* Cs2Au4AsP in Amm2: HSE06 hybrid DFT E$_{f}$ -0.45 eV per atom
* Ti$_{5}$Co$_{3}$Al$_{2}$ in P4/mmm: PET-OMat-S (machine-learned potential) E$_{f}$ -0.38 eV per atom
* CrCoGe in P6$_{3}$/mmc, silicon at the germanium position, 1 of 12 replaced: r2SCAN meta-GGA lattice parameter a 4.042 Å, c 5.294 Å, mean distance between the dopant and its 11 nearest neighbours 2.549 Å, atomic volume change ΔΩ/Ω$_{0}$ -0.579 %
* Re$_{4}$Al$_{11}$ in P$\bar{1}$, germanium at the aluminum position (site 2 of 6), Ge doping level: 4.55%: r2SCAN meta-GGA DOS within ~0.4 eV of E$_{F}$ 0.180 states/eV per atom
* Ca$_{4}$Cu in P$\bar{4}$2$_{1}$c: DFT (PBEsol) bulk elastic modulus 23 GPa
* delta-Al$_{3}$Ni$_{2}$, antimony at the aluminum position (6-fold site), 1 of 18 replaced: DFT (PBEsol) DOS within ~0.4 eV of E$_{F}$ 0.267 states/eV per atom
* LaNi$_{2}$BiSb (100) in P4/nmm, 4.5 Å thin film: DFT (PBEsol) work function 3.99 eV
* Mg$_{4}$NbPd$_{5}$ in P4/mmm: PET-MAD-S 1.6 (machine-learned potential) elastic tensor component C$_{44}$ 68.91 GPa, Poisson's ratio (Hill) 0.326, longitudinal sound velocity v$_{l}$ (polycrystalline) 4.553 km s⁻¹, isotropic aggregate V$_{S}$ 2.314 km s⁻¹, θ$_{D}$^el 307.7 K